Computed values

| formula | case | functional | H-C distance at the transition state (a bond that the reaction forms) [Å] | As-H distance at the transition state (a bond that the reaction breaks) [Å] | In-C distance at the transition state (a bond that the reaction breaks) [Å] | lower bound on the transition state's imaginary frequency [cm-1] |
|---|---|---|---|---|---|---|
| otherwise adsorbate-free InAs(110) surface | reaction AsH2C(CH3)3(g) + CH3* → AsHC(CH3)3* + CH4(g) (exchange with a surface group; the molecule's H atom bonds to the surface group's C atom, and the rest of the molecule stays on the surface) at a surface In atom, adjacent As-H group, surface supercell of 1.57 nm² | r2SCAN+rVV10 | 1.49 | 1.79 | 2.37 | 1141 |